Simulation summary

HSEsol predicts that a (100)-oriented surface of Pt4Ni5 (space group No. 139) (3.9-Å-thick slab) (remark: doubtful: it includes the strain energy of another functional's geometry) has a surface energy per unit area of 2.09 J/m2. r2SCAN-L predicts that barium at the strontium position (Ba_Sr) in ordered Sr0.5Ca0.5N2 (space group No. 5) (1 of 4 replaced) has an electronic DOS in a window of about ±0.4 eV centered on the Fermi energy of 0.471 states/eV per atom. optB88-vdW gives a 2D sheet of Hf2PtSe4Te2 (space group No. 8) (1 monolayer) (remark: doubtful: it includes the strain energy of another functional's geometry) a heat of formation of -0.77 eV atom⁻¹. r2SCAN predicts that La2PtPdAsP (space group Cm) has a heat of formation of -1.48 eV atom⁻¹.